Computed values

CaCd2O3 [P-3m1, No. 164] | DFT-LDA | ΔH_f -2.0 eV per atom
Au3Sn6Bi2Sb [C2/m, No. 12] | r2SCAN+SOC | near-Fermi-level density of states (DOS, window half-width ≈ 0.4 eV) 0.444 states/eV per atom